With GGA-PBEsol, we obtain for CdPbBi2 in I-42d (remark: without LO-TO splitting) a highest optical phonon frequency at Γ of 132 1/cm.
Calculations on V2IrC in R3m with GGA-PBEsol yield a bulk modulus B of 296 GPa.